First-principles data

Formula  Symmetry  System  Functional  Remark  Result  experiment
IrCo₄Ag₃  #156  -  SevenNet-l3i5 (machine-learned potential)  without LO-TO splitting  ω_max(Γ) 304 cm-1  -
MgAg₂TeSe₄  #74  (110) surface plane, thickness t = 13.9 Å  r²SCAN  -  work function φ 4.9 eV  -
Hf₃Ta₂NbC₆  #2  neutral O interstitial, 24 atoms per supercell  r²SCAN  -  largest displacement of a host atom 0.238 Å  -
RuIrCu₂Al₈  #21  neutral Cu-on-Al antisite defect (next to 11 Al, 2 Cu and 2 Ru), 36-atom supercell, referenced to the pure elements  r²SCAN  -  ΔEf 1.0 eV  -
Ga7AlP8  Pm  neutral H interstitial, 32-atom cell  HLE16  -  total magnetic moment per cell 1 Bohr magnetons; maximum site-projected spin moment 0.216 Bohr magnetons  -
Sr₅Mg  #155  (101̄0) surface plane, thickness t = 8.1 Å  GGA-PBEsol  -  mean nearest-neighbor separation 3.611 Å; geometric slab thickness excluding atomic radii 6.785 Å; minimum distance between any two atoms 3.520 Å  -
TaNb₂W₈  #12  (110) surface plane, thickness t = 9.3 Å  HSE  -  density of states N(E) averaged over approximately EF ± 0.2 eV 0.613 states/eV per atom  -
orthorhombic perovskite KNbO₃  -  Sn at the Nb position, 1 out of 8  GGA-PBEsol  -  computed maximum gap around the Fermi energy 2.212 eV; computed energy gap between occupied and unoccupied states 0.000 eV  -
FeCo3Ga4  P4/mmm  -  r²SCAN  doubtful  density of states N(E) averaged over approximately EF ± 0.4 eV 0.478 states/eV per atom; spin polarization near EF -17.11 %; maximum site-projected spin moment 2.671 Bohr magnetons  -
Ni5Cu3Au  Imm2  -  MACE-MPA-0 (machine-learned potential)  -  shear sound speed (polycrystalline) 2.548 km/s; Debye temperature derived from elastic moduli 370.4 K  -
Pt5Se9Te  P3m1  neutral Se-on-Pt antisite (site 3 of 5), 60-atom cell  rev-vdW-DF2  -  density of states N(E) averaged over approximately EF ± 0.4 eV 0.265 states/eV per atom  -
In₂Ga₆AsSe₇  #1  well-separated dopants  rVV10  -  computed energy gap between occupied and unoccupied states 0.000 eV  -
PdCu3  I4/mmm  (100) surface, 7.4 Å film  BLYP  -  work function φ 4.3 eV  -
SrMg₂AuGa  #107  (100) surface plane, thickness t = 4.4 Å  GGA-PBEsol  -  E_surf 0.8 J m-2  -
Mg₂Ti₃AlS₈  #166  neutral S vacancy (next to 1 Al, 1 Mg and 2 Ti), 28 atoms per supercell  HSE  -  density of states N(E) averaged over approximately EF ± 0.4 eV 0.056 states/eV per atom; spin polarization near EF 70.12 %; total magnetic moment per cell 8 Bohr magnetons; maximum site-projected spin moment 1.224 Bohr magnetons  -
Pt₂Te₃  #166  -  r2SCAN+D3(BJ)  -  lattice parameter a 4.012 Å; c 51.32 Å  a = 4.003, c = 50.89 Å (rhombohedral, hexagonal axes)
ScVB₄  -  (112̄0) slab, approximately 8 Å thick, with Lu on the outermost Sc sites  MS1  -  work function φ 4.1 eV  -
InAu₂SbBi₂  #8  -  r²SCAN  doubtful: it relaxed to a cell whose proportions differ from the given one's by over 8%  Debye temperature derived from elastic moduli 81.14 K  -
Pb₅S₂I₆  #12  two-dimensional (2D) nanosheet, 3 monolayers  vdW-DF3-opt2  -  electron affinity χ 4.2 eV  -
Ag14GaSn  Amm2  neutral Ag vacancy (site 1 of 7), 32-atom cell, from the pure elements  r2SCAN+SOC  doubtful: it includes the strain energy of another functional's geometry  ΔEf 0.9 eV  -
CaScCu₂Ga₂  #164  (112̄0) surface plane, thickness t = 8.6 Å  r²SCAN  -  work function φ 4.0 eV  -
SrLaIr  #156  Y at the La position, 1 out of 9  PET-OMat-S (machine-learned potential)  -  energy of substitution 0.3 eV  -
Zn₂HfSnO₆  #14  -  GGA-PBEsol  -  orientationally averaged effective hole mass (harmonic average) 1.416 m_0  -
CuFeSb  #160  Co at the Cu position (8-fold site), 1 out of 8  optB88-vdW  -  density of states N(E) averaged over approximately EF ± 0.4 eV 0.650 states/eV per atom; spin polarization near EF -14.53 %; maximum site-projected spin moment 2.586 Bohr magnetons  -
H₃GaNF₃  #5  -  HSE  -  lattice parameter a 5.465 Å; cell parameter along the b axis 9.931 Å; c 5.470 Å  -
CdSb₂  #164  (0001) surface plane, thickness t = 11.0 Å  HSE  -  work function φ 5.4 eV  -
Mg₃MoN₄  #12  (001) surface plane, thickness t = 12.1 Å  HISS  -  electron affinity χ 1.6 eV  -
Y₂AgSe  #63  (110) surface plane, thickness t = 11.7 Å  HSE  -  density of states N(E) averaged over approximately EF ± 0.2 eV 0.541 states/eV per atom  -
ScCu₃Ga₂  #194  (101̄0) surface plane, thickness t = 3.6 Å  r²SCAN  -  work function φ 4.3 eV  -
Ti2Ru3Ir3Al4  Imm2  neutral Al-on-Ru antisite (site 2 of 3), 24-atom cell, from the pure elements  SCAN  doubtful: it includes the strain energy of another functional's geometry  ΔEf 1.6 eV  -
HfScNbB₆  #187  -  GGA-PBEsol  -  density of states N(E) averaged over approximately EF ± 0.4 eV 0.114 states/eV per atom; VRH shear modulus G 252.1 GPa; E_VRH 571.4 GPa; highest Gamma-point phonon wavenumber of the calculated cell 844.4 cm-1; ΔE_mix vs. P6/mmm Sc₂NbB₆ and P6/mmm Hf₂NbB₆ -33.03 meV atom⁻¹; Poisson's ratio from the Hill-averaged bulk and shear moduli 0.133  -
TiCoNi2Al2  Cmmm  (010) surface, 12.4 Å film  HSE  -  density of states N(E) averaged over approximately EF ± 0.2 eV 0.286 states/eV per atom  -